HSE06 run on interface between Si4O5N2 and Si(001), Si dangling bond (backed by three Si, a centre of the Pb family) with added S near the interface, 0.9 Å into the Si from interface 1 (remark: one site in one model; the passivant also bonds to other atoms) finished: total spin magnetisation in charge state +1 = 0.00 μB, S–Si bond length, the shortest bond of the S atom, in charge state +1 = 2.201 Å, atomic charge of S in the intrinsic atomic orbital basis, charge state +1 = -0.30 e
harmonic transition-state theory on r2SCAN+rVV10//rev-vdW-DF2 run on the reaction WCl5* + AlH3Cl* → WHCl5* + AlH2Cl* on W(110) (remark: the same calculation in rev-vdW-DF2 missed its lab check on barriers; a pose with a barely broken bond is lower; the barrier may be far too high, as the path may not begin at the reactant's lowest pose; only an estimate, as no saddle converged) finished: log₁₀(k_−1/s⁻¹), reverse step, per site with θ = 1 for each reacting adsorbate, T = 300 °C = 4.4
r²SCAN run on an O vacancy holding one H in amorphous In-Ga-Zn oxide (In:Ga:Zn = 1:4:1), charge -1, with H bonded to Ga at 1.64 Å, Ga at 1.92 Å, and 2.30 Å from the nearest O (remark: a learned potential made the glass; this method's wavenumbers just missed their lab check) finished: largest harmonic wavenumber of the hydrogen vibrations = 1593 cm^-1, net Bader charge of H = -0.49 e
r2SCAN ΔSCF on r2SCAN+rVV10 geometries run on bare Cu(111), O atom (bonded to C, and to Cu of the surface; accepting an H bond from O) of intact adsorbed hexafluoroacetylacetone (enol), coverage 1.14 per nm² (remark: its lab check passed, but had no case like this) finished: binding energy E_b of the oxygen 1s level with respect to the Fermi energy after calibration to one experimental line = 530.57 eV
rev-vdW-DF2//r2SCAN+rVV10 run on m-ZrO2(-111) hydroxylated with 4.5 bridging OH nm⁻², reaction O-H* + Mo(C6H6)2 → O-Mo(C6H6)(C6H6·H)*, 1.33 nm² cell (remark: not checked against measurements; a structure isn't fully relaxed) finished: ΔE, separated reactants → adsorbed products = 0.09 eV
PBEsol (partly with r2SCAN force constants) + T-matrix and Boltzmann transport run on w-AlN, interstitial boron atom, charge +1, no free-carrier scattering, 1e20 defects/cm³ (remark: the same calculation in r2SCAN missed its lab check on dopants that give free carriers; the defect's scattering is probably a little low) finished: 300 K lattice thermal conductivity k_⊥c = 146 W/mK, c-axis lattice thermal conductivity κ_L at 300 K = 135 W/mK
r2SCAN ΔSCF run on In-Ga-Zn oxide (amorphous, 2:1:1 metal atomic ratio), Ga atom (neighbours O at 1.91, 1.95, 1.98 and 2.02 Å; H at 1.67 Å; nearest metal Ga at 2.89 Å; 1.67 Å from the defect) at an O vacancy holding one H (charge +1; as H on metal; the missing O was bonded to 2 Ga and 1 Zn; nearest metals Ga at 1.9 Å, Zn at 1.9 Å, Ga at 2.4 Å, Ga at 2.4 Å and Ga at 3.4 Å) (remark: not checked against measurements; a learned potential made the glass; without the cell's charged background, about 0.2 eV higher per unit of positive charge) finished: Ga 2p binding energy relative to the average for gallium in the defect-free film = 0.47 eV
r2SCAN+rVV10 run on TiN(100), initially unterminated, after 2.8 N/nm² were exchanged for 3 F each, 0.71 nm² cell (remark: a rebuilt layer, which a real surface needn't reach) finished: mean Bader charge of lifted surface Ti bonded to 4 F from the added atoms, before modification = 1.84 e, final mean Bader charge on lifted surface Ti with 4 bonds to added F = 1.99 e
DD-RSH-CAM run on zinc-blende GeSi [No. 216], niobium-for-germanium substitution finished: d_min(Nb–Si), q = +1 = 2.45 Å, off-centre displacement of the Nb atom at charge +1 = 0.88 Å, d_min(Nb–Si), q = 0 = 2.46 Å, off-centre displacement of the Nb atom at charge 0 = 0.32 Å, d_min(Nb–Si), q = -1 = 2.44 Å, off-centre displacement of the Nb atom at charge -1 = 0.14 Å
transition-state theory on r2SCAN+rVV10 run on H-terminated Si(001)-(2×1) stepped surface whose SB step edges are not rebonded, reaction Si2H6(g) + H* → SiH3* + SiH4(g) (exchange with a surface group; the molecule's Si atom gives one of its own H atoms to the leaving group, and takes the surface's) at a surface Si atom at a step's edge, 4.73 nm² cell (remark: not checked against measurements) finished: log10 r (r in s⁻¹ per free site), from the gas phase at 1 Torr and 400 °C = -8.9, log10 r (r in s⁻¹ per free site), from the gas phase at 1 Torr and 600 °C = -6.3, log10 r (r in s⁻¹ per free site), from the gas phase at 1 Torr and 800 °C = -4.6, log10 r (r in s⁻¹ per free site), from the gas phase at 1 Torr and 1000 °C = -3.4, log10 k (s⁻¹) for barrier crossing from the adsorbed state, 400 °C = -0.8, log10 k (s⁻¹) for barrier crossing from the adsorbed state, 600 °C = 2.1
ωB97M-V//r2SCAN+rVV10 run on methylated amorphous SiO2 (a model of SiOCH), with 2.8 Si-CH3 and 1.4 OH per nm², reaction O-H* + SiH2(NEt2)2 → O-SiH2(NEt2)* + HNEt2 (SiH2(NEt2)2 = bis(diethylamino)silane), 1.45 nm² cell (remark: r2SCAN+rVV10 missed its lab check on barriers; a higher saddle may lie on the way; one patch of a glass that a learned potential made; the slab may have a lower form) finished: activation energy from the adsorbed state = 0.42 eV, saddle-point energy relative to the isolated reactants = -0.65 eV
PBE0-D3(BJ) on r2SCAN+rVV10 geometries run on borophosphosilicate glass with three B and two P to 14 Si (modelled as Si28B6P4O75), one Xe atom (remark: not checked against measurements; the glass is a bond-switching model; in some cells a lower path may be missing, or counted from a lower form of the glass) finished: median percolation barrier for permeation through 5 glass cells, each measured from the free gas = 2.46 eV, migration barrier from the lowest-energy site to the highest saddle point on the most favorable path through the glass, median across 5 simulation cells = 2.49 eV